r2SCAN meta-GGA gives Ru$_2$MnAl (space group Fm-3m) a density of 8.98 g/cm³, an energy above competing phases of -40 meV/atom, a cohesive energy of 5.34 eV/atom and a states at Fermi level of 0.40 per eV per atom.
r2SCAN+rVV10 predicts that Rb$_2$TeSe$_2$ (space group Cmc2$_1$) has a density of 4.39 g/cm³, an energy above competing phases of -56 meV/atom and a cohesive energy of 2.89 eV/atom.
r2SCAN+rVV10 gives Sr2OTe (space group P4/nmm) a density of 4.94 g/cm³, an energy above competing phases of 1 meV/atom and a cohesive energy of 4.85 eV/atom.
r2SCAN+rVV10 predicts that In$_3$GaP$_4$ (space group P-43m) has a density of 4.64 g/cm³, an energy above competing phases of 18 meV/atom and a cohesive energy of 3.52 eV/atom.
r2SCAN meta-GGA gives B2 PdCu (space group Pm-3m) a density of 10.67 g/cm³, an energy above competing phases of -15 meV/atom, a cohesive energy of 4.12 eV/atom and a states at Fermi level of 0.55 per eV per atom.
r2SCAN+rVV10 gives Bi2(SeO4)(TeO3)2 (space group C2/c) a density of 6.73 g/cm³, an energy above competing phases of 30 meV/atom and a cohesive energy of 3.93 eV/atom. In the lab, Bi2(SeO4)(TeO3)2 (C2/c) shows a density of 6.807 g/cm³ (calculated from unit cell, X-ray).
r2SCAN meta-GGA predicts that RhSn$_4$ (space group I4$_1$/acd) has a density of 8.26 g/cm³, an energy above competing phases of 39 meV/atom, a cohesive energy of 3.90 eV/atom and a states at Fermi level of 0.35 per eV per atom.
r2SCAN meta-GGA gives Fe$_3$Al$_2$Sn$_4$ (space group Cmcm) a density of 7.22 g/cm³, an energy above competing phases of 344 meV/atom, a cohesive energy of 3.59 eV/atom and a states at Fermi level of 0.32 per eV per atom.